Calculated properties

| Formula | Space group | System | Functional | Remark | Result |
|---|---|---|---|---|---|
| cubic BaFeO3 | Pm-3m, cubic | (111) biaxial strain, ε = +1.2% | HISS | - | calculated band gap 0.00 eV |
| orthorhombic Mn2PtB2 | Cmmm, orthorhombic | - | r2SCAN meta-GGA | - | density 10.33 g/cm³; mean distance to the nearest neighbour 2.069 Å; lattice constant a 2.962 Å; lattice constant b 10.99 Å; lattice constant c 3.226 Å; mean distance from the Pt site to its 2 nearest neighbours 2.270 Å |
| rhombohedral BaSr2V2O8 | R3m, rhombohedral | - | revTPSS | doubtful: the cell and its end members may not have kept one structure | energy of mixing from Ba3V2O8 and Sr3V2O8 in the R-3m structure 16.20 meV/atom |
| tetragonal WRu3In2 | P4/mmm, tetragonal | - | AM05 | - | density of states within about 0.2 eV of the Fermi level 0.641 states/eV per atom |
| rhombohedral WS2 | R-3m, rhombohedral | - | optB86b-vdW | - | density of states within about 0.2 eV of the Fermi level 0.359 states/eV per atom; mean Fermi velocity 4.539 10⁵ m/s |
| tetragonal Mn2FeOsSi8 | I4/mmm, tetragonal | - | DFT (PBEsol) | - | transverse speed of sound in a polycrystal 4.466 km/s; elastic Debye temperature 626.0 K |
| orthorhombic Nb2Mo4RuPt | Pmmm, orthorhombic | - | DFT (PBEsol) | - | bulk modulus 266 GPa |
| trigonal V6GeSn5 | P3m1, trigonal | - | DFT (PBEsol) | doubtful | formation energy 0.63 eV per atom |